{"formula": "omega-phase Ti", "case": "(0001)-oriented surface, 9.3 Å film", "xc": "PBEsol", "surface formation energy [J/m2]": 2.1, "experiment": "Ti (phase not stated): mean surface energy 1.69 J/m² (at melting point)"}
{"formula": "Nb3CN2", "sg": "Immm", "case": "(010) surface, 8.8 Å film", "xc": "PBEsol", "remark": "doubtful: it includes the strain energy of another functional's geometry", "surface formation energy [J/m2]": 1.5}
{"formula": "TiGeSi", "sg": "F222, No. 22", "case": "(110)-oriented surface, 4.3 Å film", "xc": "PET-OMAD-S (machine-learned potential)", "surface formation energy [J/m2]": 2.0}
{"formula": "Au2CuSn3", "sg": "P-3m1, No. 164", "case": "(10-10)-oriented surface, 7.4 Å film", "xc": "PET-OMAD-S (machine-learned potential)", "surface formation energy [J/m2]": 0.7}
{"formula": "C40 VSi2", "sg": "P6422, No. 181", "case": "(0001)-oriented surface, 10.6 Å film", "xc": "PBE", "surface formation energy [J/m2]": 2.1}
{"formula": "ordered Ta0.5Nb0.5N", "sg": "P-6m2, No. 187", "case": "(11-20)-oriented surface, 7.4 Å film", "xc": "PBE", "surface formation energy [J/m2]": 2.9}
{"formula": "TiNbRu2", "sg": "P4/mmm, No. 123", "case": "(110)-oriented surface, 4.4 Å film", "xc": "PBE", "surface formation energy [J/m2]": 2.1}
{"formula": "CaB6", "sg": "Pm-3m, No. 221", "case": "(110)-oriented surface, 14.6 Å film", "xc": "r2SCAN", "surface formation energy [J/m2]": 3.1}
{"formula": "MgCdZnTe3", "sg": "P63mc, No. 186", "case": "(10-10)-oriented surface, 3.9 Å film", "xc": "LDA", "remark": "doubtful: it includes the strain energy of another functional's geometry", "surface formation energy [J/m2]": 0.4}
{"formula": "ZrTiCS", "sg": "R3m", "case": "(11-20) surface, 10.0 Å film", "xc": "PBE", "surface formation energy [J/m2]": 1.9}
{"formula": "CsCl-type ScAg", "case": "(110)-oriented surface, 7.3 Å film", "xc": "PBEsol", "remark": "doubtful: it includes the strain energy of another functional's geometry", "surface formation energy [J/m2]": 1.3}
{"formula": "CsCl-type CoFe", "case": "(110)-oriented surface, 11.9 Å film", "xc": "PBE", "remark": "doubtful: it includes the strain energy of another functional's geometry", "surface formation energy [J/m2]": 2.3}
{"formula": "PdNiGe2", "sg": "Pmn21, No. 31", "case": "(100)-oriented surface, 7.0 Å film", "xc": "r2SCAN+rVV10", "remark": "doubtful: it includes the strain energy of another functional's geometry", "surface formation energy [J/m2]": 1.6}
{"formula": "fcc Ir", "sg": "Fm-3m", "case": "(111) surface, 11.2 Å film", "xc": "LDA", "remark": "doubtful: it includes the strain energy of another functional's geometry", "surface formation energy [J/m2]": 2.8}
{"formula": "HfZr2N3", "sg": "I4/mmm, No. 139", "case": "(001)-oriented surface, 13.6 Å film", "xc": "PET-OMat-S (machine-learned potential)", "surface formation energy [J/m2]": 1.3}
{"formula": "CaPd2As2", "sg": "I4/mmm, No. 139", "case": "(100)-oriented surface, 6.4 Å film", "xc": "PBEsol", "surface formation energy [J/m2]": 0.9}